Simulation summary

| formula | symmetry | system | method | ¹¹B nuclear quadrupole coupling eQV_zz/h [MHz] | ∫(ρ↑ − ρ↓) dV over the atom's Voronoi cell [electrons] |
|---|---|---|---|---|---|
| h-BN | P63/mmc | C on N's site next to a vacancy of N, at the measured lattice, charge +1, spin 1/2, about Cs symmetry, nucleus: B with 1 N at 1.41 Å and 1 C at 1.51 Å, 1.51 Å from the atom with the most spin | r²SCAN on HSE06 geometries | -4.02 | 0.052 |